At the r²SCAN+rVV10//rev-vdW-DF2 level, CH2CC* dissociation to CHCC* + H* on Ni-terminated δ-Ni2Si(100) (cell axes ordered b < a < c) (remark: not checked against measurements) shows a reaction energy (each species adsorbed separately) of 0.33 eV.